Computed values

Q: What does GGA-PBE give for CrB-type YCo (Cmcm)?
A: The theoretical electronic band gap is 0.00 eV.

Q: What does the RPA on formation and cohesion (on PBEsol's orbitals) give for rhombohedral NaAsF6 (R-3)?
A: The cohesive energy in the random-phase approximation is 3.43 eV atom⁻¹.

When CsMnCl3 (R-3m) is measured, the density is 3.48 g/cm³ (CsMnCl3 I (rhombohedral, 9-layer), immersion).
Q: What does r²SCAN give for CsMnCl3 (R-3m)?
A: The D$_{calc}$ is 3.50 g/cm³, the formation energy ΔE$_{cp}$ relative to the most competing phases is -26 meV per atom and the E$_{coh}$ is 3.52 eV atom⁻¹.

Task: estimate the r²SCAN+rVV10 result for triclinic Mo$_{2}$O$_{5}$ (P$\bar{1}$).
Answer: theoretical electronic band gap 1.12 eV

Task: estimate the GGA-PBE result for orthorhombic Cs$_{2}$Hg$_{3}$S$_{4}$ (Ibam).
Answer: D$_{calc}$ 5.85 g/cm³, formation energy ΔE$_{cp}$ relative to the most competing phases -20 meV per atom and E$_{coh}$ 2.17 eV atom⁻¹

Task: estimate the r²SCAN result for Zr8Fe2Al9 (P-6m2).
Answer: maximum local moment m$_{max}$ 2.75 μB, magnetisation μ$_{0M}$ 0.00 T, magnitude of the spin polarisation P at the Fermi energy 0.0 % and energy of the lowest non-ferromagnetic order relative to the ferromagnetic state -78 meV per magnetic atom

Q: What does r²SCAN+U give for triclinic Li$_{3}$Fe$_{3}$Te$_{2}$O$_{12}$ (P1)?
A: The maximum local moment m$_{max}$ is 3.94 μB, the magnetisation μ$_{0M}$ is 0.27 T and the energy of the lowest non-ferromagnetic order relative to the ferromagnetic state is -84 meV per magnetic atom.

Task: estimate the r²SCAN result for CsNaSe (P4/nmm).
Answer: magnetic moment 0.00 μ_B/atom